First-principles data

DFT-r2SCAN predicts that monoclinic Zr4Ru3PtGe4 (Pm) has an average nearest-neighbor distance around Ru (CN = 4) of 2.502 Å and an average nearest-neighbor distance around Pt (CN = 4) of 2.566 Å.